Calculations on interstitial O in amorphous InGaZnO4 (cooled at 3 K/ps) (at a site where it rests at charge 0 as a peroxide ion, with O bonded to Zn at 2.08 Å, Ga at 2.20 Å, Zn at 2.21 Å, and O bonded to Ga at 1.93 Å, In at 2.20 Å, Fermi level at the conduction band minimum, against ½O2) with DD-PBE0 (remark: a learned potential made the glass; not checked against measurements, and a related check on crystals missed; one site in one model) yield a formation energy (charge 0) of 0.73 eV and a formation energy (charge -2) of -1.47 eV.
With transition-state theory on HSE06-D3(BJ)//r2SCAN+rVV10, we obtain for bis(ethylcyclopentadienyl)ruthenium adsorbed on a full inhibitor layer of 2,2,6,6-tetramethyl-3,5-heptanedione (enol) (bound by Hthd + OH* → C11H19O2* + H2O; 1.4 per nm²), less one molecule per cell, on amorphous SiO2 with 4.1×10¹⁴ OH/cm² (in-plane cell area 1.45 nm²) (remark: not checked against measurements; one patch of a glass that a learned potential made; the slab has a lower form; with estimated vibrations) a Arrhenius activation energy of molecular desorption (250 °C) of 0.97 eV, a log10 of the rate constant of molecular desorption in s⁻¹ (150 °C) of 6.7, a log10 of the rate constant of molecular desorption in s⁻¹ (250 °C) of 8.9 and a log10 of the rate constant of molecular desorption in s⁻¹ (350 °C) of 10.4.